First-principles data

When Ca_La in LaHPo (space group P-6m2, no. 187) (under the most favorable growth conditions for the defect) is calculated with r²SCAN with HSE06 band edges (remark: further charges may be stable), the E_form (EF at midgap) is 1.63 eV.
When the (103) surface of LaFe2P2 (space group I4/mmm) (ending in Fe over P) is calculated with r2SCAN meta-GGA, the vacuum work function is 3.71 eV.
When Si_Al in Ca3Al2N4 (space group C2/c, no. 15) is calculated with HSE06 hybrid DFT, the (+/0) CTL above the VBM is 3.69 eV and the (+/0) CTL below the CBM is 0.06 eV.
When the SrCuSF(100) surface (space group P4/nmm, no. 129) (top layer SrCuSF, then SrCuSF) is calculated with r2SCAN meta-GGA, the unoccupied surface-state position below the conduction band edge is 0.19 eV and the mean in-plane tensile surface stress is -0.5 N/m.